Computed values

crystal  symmetry  case  functional  remark  result
amorphous InGaZnO4 with 6.9 OH per nm²  -  band of the rock of SiH2 bonded to N and O (one mode per cell) at the reacting site before the step O-H* + O-SiH2(NEt2)* → (O)2SiH2* + HNEt2 (earlier: SiH2(NEt2)2 binds at O-H and loses NEt2 as HNEt2), 1.2 nm² cell  rev-vdW-DF2  not checked against measurements; one small patch, and a learned potential made the glass  surface-normal component of the infrared intensity per cell 13 km/mol
amorphous In-Ga-Zn oxide (In:Ga:Zn = 3:1:1)  -  O atom (bonded to 4 In at 2.13 to 2.25 Å), defect-free, quenched sample 8  LAK on r2SCAN geometries  such values missed their lab check; a learned potential made the glass; the sign means little, as η is near 1  ¹⁷O quadrupolar coupling constant C_Q -2.55 MHz
GaN:Li,Si (12.5 and 25 cat%, respectively), layered hexagonal structure with the layers fixed flat  -  unstressed, disorder represented by a single Ga<sub>30</sub>Si<sub>12</sub>Li<sub>6</sub>N<sub>48</sub> quasirandom cell  r2SCAN+rVV10  not checked against measurements  a lattice parameter 3.289 angstrom; c 4.435 angstrom
reaction Ir(acac)(CO)2* → Ir(CH3C(O)CHC(CH2)O)(CO)2* + H* on Ir(100)  -  acac: acetylacetonate  RPBE//rev-vdW-DF2  it probably has a faster way to split  activation energy from the adsorbed reactant 0.73 eV; E<sub>TS</sub> relative to the gas-phase reactant -0.31 eV
reaction NiCp(NO)(g) + 2 SiH4(g) → NiSi2(s) + 1/2 CpH(g) + 5/4 C2H4(g) + NH3(g) + H2O(g)  -  -  r2SCAN+rVV10//rev-vdW-DF2  this method missed its lab check, putting depositions too far uphill  E<sub>elec</sub>(products) − E<sub>elec</sub>(reactants) -5.17 eV; reaction free energy at 200 °C with each gas at 1 bar -5.18 eV; reaction free energy at 300 °C with each gas at 1 bar -5.30 eV; reaction free energy at 400 °C with each gas at 1 bar -5.41 eV
CoCp(CO)2 adsorbed on α-cristobalite SiO2(101) with 4.9 F per nm²  -  intact molecule, surface coverage 0.61 nm^-2  ωB97M-V//r2SCAN+rVV10  not checked against measurements  E<sub>ads</sub> (negative for stable adsorption) -0.58 eV
Pd<sub>2</sub>Si  P-62m  chlorine interstitial, most stable site, Cl next to 9 Pd and 2 Si, host Si displaced off the lattice sites, Cl taken from HCl with release of H<sub>2</sub>  DFT-r2SCAN  not checked against measurements  dissolution energy neglecting zero-point vibrations 3.12 eV; zero-point-corrected energy of solution ΔE<sub>sol</sub> 3.10 eV
gaseous Ru(OAc)  -  name: (acetato)ruthenium  G0W0@ωB97X-D3(BJ)//ωB97X-D3(BJ)  not checked against measurements  ionization energy of occupied level 1, counted from the highest, degenerate levels grouped 7.8 eV; ionization energy of occupied level 2, counted from the highest, degenerate levels grouped 8.1 eV; ionization energy of occupied level 3, counted from the highest, degenerate levels grouped 9.2 eV; ionization energy of occupied level 4, counted from the highest, degenerate levels grouped 9.6 eV; ionization energy of occupied level 5, counted from the highest, degenerate levels grouped 10.2 eV; ionization energy of occupied level 6, counted from the highest, degenerate levels grouped 10.8 eV
Pb<sub>2</sub>ZrTiO<sub>6</sub>  R3m  arsenic interstitial, each chemical potential set to the energy per atom of the pure element  DFT-HSE06  a lower state may be missing; not checked against measurements  charge-state +2 formation energy (E<sub>F</sub> at the VB maximum) -0.27 eV
TiO<sub>2</sub> in the rutile structure with Ti partially replaced by Y and W (2 and 1, respectively, in 16 formula units)  -  minimum-energy configuration among those examined, symmetry P1, at zero applied stress  r2SCAN+rVV10  not checked against measurements; the rutile cell can't hold a distortion that may lower it  max. O displacement from ideal site 0.39 angstrom
reaction Sc(MeCp)2* → Sc(MeCp)* + (MeCp)* on Sc/Si-terminated ScSi(010) (axes c < a < b)  -  -  r2SCAN+rVV10//rev-vdW-DF2  the same calculation in rev-vdW-DF2 missed its lab check; a much lower path may exist; DFT didn't follow the whole path  activation energy from the adsorbed reactant 1.40 eV
amorphous indium-gallium oxide (3:1 In:Ga)  -  O atom (bonded to 1 In and 2 Ga at 1.82 to 2.14 Å), pristine, quenched model 7  r2SCAN with semicore states  such values missed their lab check; a learned potential made the glass  ¹⁷O quadrupolar coupling constant C_Q 4.79 MHz
V_O near the SiO<sub>2</sub>/Si<sub>0.75</sub>Ge<sub>0.25</sub>(001) interface, Si<sub>0.75</sub>Ge<sub>0.25</sub> strained to Si  -  0.9 Å into the Si0.75Ge0.25 from interface 1, total charge 0, reaction: Si-Si + H2O → Si-OH + H-Si  RPBE  one path at one site in one model; the bonds that change differ from those named; not checked against measurements  transition-state energy relative to the isolated neutral site and gas-phase H<sub>2</sub>O 1.06 eV; E<sub>FS</sub> relative to neutral site + H<sub>2</sub>O(g) -0.24 eV
dissociation of CHCHCCHCH* into CHCHCCHC* and H* on the Si-terminated HfSi(210) surface (lattice parameters b < c < a)  -  -  optB88-vdW//rev-vdW-DF2  the same calculation in rev-vdW-DF2 missed its lab check  activation energy from the adsorbed reactant 1.04 eV
AbC AcB-stacked antiparallel bilayer MgBr<sub>2</sub>  -  stacking notation starts at the bottom, capitals mark anions  HSE06 on r2SCAN+rVV10 geometries  not checked against measurements  E<sub>v</sub>(Γ) vs. top-surface vacuum level -8.163 eV; fraction of the VBM state localized on layer 1 from the bottom 46 %; fraction of the VBM state localized on layer 2 from the bottom 54 %; Γ-valley conduction band edge E<sub>c</sub> relative to the vacuum level on the upper side -2.246 eV; layer-resolved CBM weight (layer 1, numbered bottom to top) 51 %; layer-resolved CBM weight (layer 2, numbered bottom to top) 49 %
gaseous WCpH2  -  name: (cyclopentadienyl)dihydridotungsten  binary-encounter-Bethe (BEB) theory on G0W0 levels//ωB97X-D3(BJ)  not checked against measurements; a ground state's spin is unsure  peak total electron-impact ionisation cross-section 18.9 Å²; peak position of the electron-impact ionization cross section 67 eV